With RPBE on rescaled rev-vdW-DF2 geometries, we obtain for Cu(111) with one Cu atom 4.1 Å below the surface replaced by N (N moves off-site on relaxation) (remark: the same calculation in rev-vdW-DF2 missed its lab check on pure metals) a N-on-Cu defect formation energy E<sub>f</sub> (chemical potentials: gas-phase NH<sub>3</sub> − 3/2 H<sub>2</sub> for N, elemental solid for Cu) of 3.76 eV. With RPBE on rescaled rev-vdW-DF2 geometries, we obtain for P in place of one Ta atom 3.7 Å below the N-terminated ε-TaN(10-11) surface (remark: the same calculation in rev-vdW-DF2 missed its lab check on pure metals; metastable, as a structure with a displaced host atom lies lower) a P-on-Ta defect formation energy E<sub>f</sub> (chemical potentials: gas-phase PH<sub>3</sub> − 3/2 H<sub>2</sub> for P, elemental solid for Ta) of 5.44 eV.